## tetragonal ordered In0.5Al0.5N (space group #122), holes
HSE06 + SOC results
Seebeck coefficient at 900 K (doping 1e+18 per cm³): 831 μV/K
Seebeck coefficient at 900 K (doping 1e+19 per cm³): 632 μV/K
Seebeck coefficient at 900 K (doping 1e+20 per cm³): 435 μV/K
Seebeck coefficient at 900 K (doping 1e+21 per cm³): 247 μV/K

## rhombohedral YAg3Se3 (yttrium silver selenide) (space group #148), electrons
HSE06 + SOC results
Seebeck coefficient at 900 K (doping 1e+18 per cm³): -421 μV/K
Seebeck coefficient at 900 K (doping 1e+19 per cm³): -231 μV/K
Seebeck coefficient at 900 K (doping 1e+20 per cm³): -87 μV/K

## tetragonal KNdTe4 (potassium neodymium telluride) (space group #125), 300 K
r²SCAN+rVV10 results
frequency below which heat is carried (50%): 34 cm-1
frequency below which heat is carried (90%): 79 cm-1

## Sm3GaC (space group Pm-3m), electrons
r²SCAN + SOC results
remark: The undoped crystal's own electrons and holes change the coefficient by 10 μV/K or more up to 10²¹ per cm³ at 300 K, up to 10²¹ at 600 K and up to 10²¹ at 900 K, and the second set's often at heavier doping and lower temperature too. Those values, of which some even have their sign reversed, hang on the overlap, and on giving electrons and holes the same relaxation time. r2SCAN can close a real gap
Seebeck coefficient at 600 K (doping 1e+18 per cm³): 29 μV/K
Seebeck coefficient at 600 K (doping 1e+19 per cm³): 28 μV/K
Seebeck coefficient at 600 K (doping 1e+20 per cm³): 19 μV/K
Seebeck coefficient at 600 K (doping 1e+21 per cm³): -55 μV/K